Formula  Space group  System  Theory  Remark  Result  measured
V2GeO  Cmmm  at 12 GPa  PBEsol  -  maximum first-shell Ge–neighbour separation r_max 2.567 Å; dilatation ΔV/V -7.050 %  -
MnTi₃  Pm-3m  -  SevenNet-0 (machine-learned potential)  without LO-TO splitting  top zone-centre optical mode 190 cm-1  -
WTe₂  Pmn2₁  -  PBE  -  mean density of states in a window of roughly ±0.4 eV centred on EF 0.284 states/eV per atom  -
GeSi₄  R3m  uniaxial [11-20] strain of -0.75%  PBEsol  -  computed band gap 0.32 eV  Si0.8Ge0.2 (alloy, amorphous): optical gap = 1.62 eV (film, hydrogenated (a-Si1-xGex:H), glow discharge)
HgSnSeTe  R3m  -  LDA  -  V/N 25.9 Å³ per atom  -
Ga₂PtLi  Fm-3m  -  PBEsol  -  mean density of states in a window of roughly ±0.2 eV centred on EF 0.224 states/eV per atom; Fermi velocity averaged over the Fermi surface 10.81 10⁵ m/s; orientationally averaged unscreened plasma frequency 7.141 eV; direction-averaged resistivity scaling figure of merit (ρ0λ) 11.09 10⁻¹⁶ Ω m²  -
Ru6Rh7Co  P3m1  +1% biaxial strain in the (0001) plane  MACE-MPA-0 (machine-learned potential)  -  V/N 14.0 Å³ per atom  -
Zn₂Hg₂S₃Se  Pm  using the Cd₂Zn₂S₃Se cell parameters  PBE  -  mean distance to the closest neighbouring atom 2.438 Å; average distance from the Hg site to its 4 nearest neighbors 2.582 Å  -
ZnMg₁₄Sb  P-6m2  -  SevenNet-l3i5 (machine-learned potential)  -  V/N 22.4 Å³ per atom  -
MgAgAs-type NiErSb  -  -  LDA  -  formation enthalpy -0.85 eV/atom  -
ScYN2  P3m1  on the lattice of ScInN2  PBEsol  -  lowest ω_opt(Γ) (< 0 if imaginary) 151.5 cm-1; orientationally averaged electronic relative permittivity εr,∞ 6.641; long-wavelength refractive index n∞ averaged over polarisation directions 2.577; optical anisotropy Δn (ne − no) 0.053  -
WZrHf₂C₄  C2/m  biaxially strained by -1% in the (100) plane  PBE  -  mean density of states in a window of roughly ±0.2 eV centred on EF 0.290 states/eV per atom; E(ε) − E(0) 4.154 meV per atom; ⟨σ∥⟩ (tension positive) -5.766 GPa  -
Ti₃ZrSe₈  C222  -  GFN1-xTB (tight binding)  without LO-TO splitting  top zone-centre optical mode 260 cm-1  -
HfGeTe₄  Cmc2₁  biaxially strained by +0.75% in the (010) plane  HSE06@PBE  -  computed lowest direct band-gap energy E_dir 0.565 eV  -
Ge₂SiN₄  P2₁/m  biaxially strained by +2.4% in the (001) plane  LDA  -  harmonic average of the effective mass of holes over crystal directions 1.240 m_e; ⟨σ∥⟩ (tension positive) 8.961 GPa  -
Cu3Ti-type SnCu₃  -  biaxially strained by -0.75% in the (001) plane  LDA  -  mean density of states in a window of roughly ±0.2 eV centred on EF 0.256 states/eV per atom; E(ε) − E(0) 0.900 meV per atom; ⟨σ∥⟩ (tension positive) -1.201 GPa  -